DFT results

| formula | space group | method | states at Fermi level with spin-orbit coupling [per eV per atom] |
|---|---|---|---|
| Ni3Mn2Sb(PO4)6 | No. 1 | r2SCAN+U | 0.05 |